First-principles data

We ran r²SCAN+rVV10 shifted to the HSE06 gap on NaLiSnBr4 [Imma, No. 74] and found that its long-wavelength index of refraction is 2.00, its optical permittivity ε_opt is 3.99, its index of refraction at 589 nm is 2.09, its long-wavelength birefringence is 0.021, its double refraction for 589 nm light is 0.024 and its Abbe number is 14.